YSc₂GaN₄ (I4/mmm)
functional: PBEsol
hole mass (harmonic mean over directions): 0.422 m_e
shear modulus (Hill average): 122.3 GPa
Young's modulus (Hill average): 303.4 GPa
elastic constant C11: 332.1 GPa
elastic constant C12: 88.89 GPa

FeGa₁₃ (C2/m)
functional: PBE
remark: doubtful: it includes the strain energy of another functional's geometry
formation energy: 0.05 eV/atom

Mn₆SnBi (P-6m2), ε_biax = -2% in the (11-20) plane
functional: LDA
density of states within about 0.2 eV of the Fermi level: 0.995 states/eV per atom
spin polarisation near the Fermi level: -2.17 %
largest spin moment on one atom: 2.075 μB

cubic RbCdF3 (Pm-3m)
functional: PBEsol
remark: without LO-TO splitting
highest zone-center phonon frequency: 418 cm-1

L12 ScGa₃, lattice parameters set to ScAl₃ values
functional: PBE
elastic constant C44: 35.79 GPa
Poisson's ratio (Hill average): 0.288
longitudinal speed of sound in a polycrystal: 4.566 km/s
transverse speed of sound in a polycrystal: 2.491 km/s
elastic Debye temperature: 319.8 K

CdI₂, isolated sheet
functional: PBE
electron affinity: 3.94 eV

Si₅C₃ (P-43m), (001) in-plane biaxial strain of +3%, no out-of-plane cell relaxation
functional: PBE
mean distance to the nearest neighbour: 2.039 Å
shortest distance from C to its first shell of neighbours: 2.011 Å
longest distance from C to its first shell of neighbours: 2.018 Å

Sr₃ZrSn₂O₉ (Cmmm), ε_biax = +1% in the (010) plane
functional: PBEsol
energy relative to the unstrained cell: 2.329 meV/atom
mean in-plane stress, positive in tension: 2.924 GPa

HfCl₄ (P2/c), [001] axis strained by +1%, remaining dimensions unchanged
functional: PET-OMAD-S+D3(BJ) (machine-learned potential)
energy relative to the unstrained cell: 0.335 meV/atom
uniaxial stress, positive in tension: 0.413 GPa

CuFeOTe (P3m1)
functional: r2SCAN
remark: not the ground state
net magnetic moment: 1.04 μB/atom

InGaSb2 (P3m1)
functional: r2SCAN
formation energy: -0.20 eV/atom

B₄NPAs₂ (Pmm2)
functional: GFN1-xTB (tight binding)
volume: 14.4 Å³/atom

FeSbSe4, sheet
functional: vdW-DF
remark: not the ground state
work function: 5.07 eV

Ag₃In₃Bi₂ (Pm), at 1.5 GPa
functional: r2SCAN
density of states within about 0.2 eV of the Fermi level: 0.377 states/eV per atom

W3MoSe5Te3 (Pm)
functional: PET-MAD-S 1.6 (machine-learned potential)
remark: doubtful: it includes the strain energy of another functional's geometry
formation energy: -0.40 eV/atom

PbGeBr₄ (C2/m)
functional: PBE
mean distance from the Br site to its first shell of neighbours: 3.304 Å